Simulation summary

Experiment gives undoped HgTe (zincblende, F-43m) a band gap of 0.0 eV (298 K, zero-gap, direct). PBE gives V substituting for Hg in cinnabar HgTe in P3121 (1 in 12) a theoretical energy separation between the highest filled and lowest empty states of 0.179 eV and a theoretical largest gap near EF of 0.258 eV.
LDA gives Sb substituting for Mg in MgPb2S2Se in C2/m (1 in 5) a theoretical energy separation between the highest filled and lowest empty states of 0.000 eV.
PBEsol predicts that Pd substituting for Cu in CuInPI in I212121 (25% Pd) has a theoretical energy separation between the highest filled and lowest empty states of 0.000 eV.
PBE+U predicts that HgCd2S2Se in P3m1 has a theoretical energy separation between the highest filled and lowest empty states of 0.000 eV.
PBEsol predicts that a neutral As vacancy defect (site 6 of 6) in AlGa3In2As6 in Cm (36-atom cell) has a theoretical energy separation between the highest filled and lowest empty states of 0.000 eV.
GFN1-xTB (tight binding) gives a substitutional Ga dopant in diamond-cubic Ge (1 in 32) a theoretical energy separation between the highest filled and lowest empty states of 0.000 eV.
PBE predicts that a neutral Ga vacancy defect in GaIn3N4 in P3m1 (32-atom cell) has a theoretical energy separation between the highest filled and lowest empty states of 0.000 eV.
PBEsol gives neutral H in an interstitial position in TiZr2HfO8 in Cmm2 (24-atom cell) a theoretical energy separation between the highest filled and lowest empty states of 0.000 eV.
revTPSS predicts that cubic Mg2Ge has a theoretical energy separation between the highest filled and lowest empty states of 0.018 eV.
PBEsol gives Zr incorporated on the Sc sublattice (site 2 of 3) in GaSc6N7 in Immm (16.7% Zr) a theoretical energy separation between the highest filled and lowest empty states of 0.000 eV.
rev-vdW-DF2 predicts that Sb incorporated on the Mo sublattice (site 1 of 4) in Mo4SSe7 in P3m1 (8.33% Sb) has a theoretical energy separation between the highest filled and lowest empty states of 0.000 eV.
LDA gives MgCdPI in P3m1 (under -1% of biaxial strain in the (0001) plane (on the ordered crystal's own axes)) a theoretical energy separation between the highest filled and lowest empty states of 0.204 eV.
LDA gives Ge2SbAsTe5 in P3m1 a theoretical energy separation between the highest filled and lowest empty states of 0.167 eV.
GFN1-xTB (tight binding) gives Ge3Si5 in Cm a theoretical energy separation between the highest filled and lowest empty states of 0.185 eV.
GFN1-xTB (tight binding) predicts that B substituting for C in a sheet of C (1 in 54) has a theoretical energy separation between the highest filled and lowest empty states of 0.000 eV.
r2SCAN+D3(BJ) predicts that Sb2Se2Te in R3m (under +2% of biaxial strain in the (0001) plane) has a theoretical energy separation between the highest filled and lowest empty states of 0.191 eV.
PBE predicts that neutral antisite Si on the Pt sublattice in PtHfSi in Pnma (24-atom cell) has a theoretical energy separation between the highest filled and lowest empty states of 0.000 eV.
r²SCAN gives P incorporated on the Si sublattice (site 4 of 7) in GeSi7 in Pm (14.3% P) a theoretical energy separation between the highest filled and lowest empty states of 0.000 eV.
PBEsol predicts that CrCuS2 in R3m has a theoretical energy separation between the highest filled and lowest empty states of 0.100 eV.
r2SCANh predicts that Si substituting for Sb in In3P2Sb in P3m1 (1 in 4) has a theoretical energy separation between the highest filled and lowest empty states of 0.000 eV.
PBEsol gives Ca3CTe in Pm-3m a theoretical energy separation between the highest filled and lowest empty states of 0.000 eV.
HSE06 predicts that Be substituting for Al (site 1 of 4) in Ga2Al4PAs5 in P3m1 (25% Be) has a theoretical energy separation between the highest filled and lowest empty states of 0.000 eV.
LDA predicts that a neutral Sb-on-As antisite in BiSbAs2O10 in P-1 (28-atom cell) has a theoretical energy separation between the highest filled and lowest empty states of 0.987 eV.
PBE predicts that Pb incorporated on the Ga sublattice in GaInN2 in P3m1 (1 in 9) has a theoretical energy separation between the highest filled and lowest empty states of 0.000 eV.